DFT results

AuGaS2 (Pc) was studied in DFT-r2SCAN, where its electron effective mass equals 0.43 m0.
Within DFT-HSE06, Ga2InNaI4 (P2/m, no. 10) is found to have a calculated bandgap energy of 1.53 eV.
Within DFT-r2SCAN, Al4Cu3Pd (P4/mmm, no. 123) is found to have a mean atomic volume of 13.2 Å3/atom.
Sr2Sb2O2Te3 (C2/m, no. 12) was studied in r²SCAN+rVV10, where its ΔHf equals -1.53 eV per atom.
Zr2Ba2O5 (P4/mmm, no. 123) was studied in DFT-r2SCAN, where its reflectivity (450 nm) equals 13 %, its reflectivity (550 nm) equals 11 %, its reflectivity (633 nm) equals 13 % and its reflectivity (650 nm) equals 13 %.
BiInSn2Te4 (I-4m2) was studied in r²SCAN+rVV10, where its intraband plasma frequency equals 2.67 eV, its r.m.s. Fermi speed equals 6.19 ×10⁵ m/s, its product of electrical resistivity ρ and carrier mean free path λ equals 47.8 ×10⁻¹⁶ Ω m², its lowest free-carrier plasma energy equals 2.28 eV, its largest intraband plasma frequency equals 2.84 eV and its figure of merit ρλ along the optimal transport axis equals 44.2 ×10⁻¹⁶ Ω m².
Mo8V2Ta (C2/m, no. 12) was studied in DFT-r2SCAN, where its Vzz(Ta) equals -1.95 ×10²¹ V/m², its quadrupole asymmetry parameter for tantalum equals 0.87, its magnitude of the Ta quadrupole coupling constant equals 150 MHz, its Ta NQR frequency ν_NQR (highest line) equals 29.5 MHz, its Vzz(V) equals -0.28 ×10²¹ V/m² and its quadrupole asymmetry parameter for vanadium equals 0.73.
Within DFT-r2SCAN, Sc5CuZn4 (P4/mmm) is found to have a shear elastic modulus of 50.5 GPa, a Young's modulus (Y) of 126 GPa, a Poisson's ratio σ of 0.25, a volumetric mass density of 5.03 g/cm^3, a bulk modulus of 85.0 GPa and a universal anisotropy index A^U of 0.89.
Within r²SCAN+U, Ti2Cr3Mn3O16 (P1, no. 1) is found to have a Mn 3d electron count per atom (filled states) of 4.8, a band center ε_3d − E_VBM of occupied Mn states of -4.26 eV, a Cr 3d electron count per atom (filled states) of 3.9, a band center ε_3d − E_VBM of occupied Cr states of -3.14 eV, a Ti 3d electron count per atom (filled states) of 1.8 and a band center ε_3d − E_VBM of occupied Ti states of -3.81 eV.
Ni9Cr2Ge (P4/mmm, no. 123) was studied in DFT-r2SCAN, where its Cr 3d electron count per atom (filled states) equals 5.1, its chromium 3d band centre (filled states only, Fermi level at zero) equals -2.32 eV, its Ni 3d electron count per atom (filled states) equals 8.8, its nickel 3d band centre (filled states only, Fermi level at zero) equals -2.08 eV, its Ge 4s electron count per atom (filled states) equals 1.5 and its germanium 4s band centre (filled states only, Fermi level at zero) equals -9.92 eV.
Within r²SCAN shifted to the HSE06 gap, Ca6N3ICl2 (P-3m1, no. 164) is found to have a long-wavelength limit of the optical refractive index n∞ of 2.11, an ε_inf of 4.44, a 589 nm refractive index of 2.19, a Δn (long-wavelength limit) of 0.024, a birefringence at 589 nm of 0.025 and an Abbe value of 16.
Within DFT-r2SCAN, In4Ni2CaSr (Amm2, no. 38) is found to have an average interband ε₂ between 800 and 2500 nm of 29.
Within DFT-r2SCAN, Ti4AuZn3 (Pmma) is found to have a calculated SOC-corrected band gap of 0.00 eV.
Ir2BaB2 (I4/mmm, no. 139) was studied in DFT-r2SCAN, where its intraband plasma frequency equals 3.24 eV, its r.m.s. Fermi speed equals 5.60 ×10⁵ m/s, its product of electrical resistivity ρ and carrier mean free path λ equals 27.4 ×10⁻¹⁶ Ω m², its lowest free-carrier plasma energy equals 2.60 eV, its largest intraband plasma frequency equals 3.51 eV and its figure of merit ρλ along the optimal transport axis equals 23.4 ×10⁻¹⁶ Ω m².
Within DFT-r2SCAN, ZnAg2Sc (I-4m2, no. 119) is found to have a ΔHf of -0.20 eV per atom.
Within DFT-HSE06, AlAcNa2H8 (P2/m, no. 10) is found to have a calculated bandgap energy of 2.40 eV.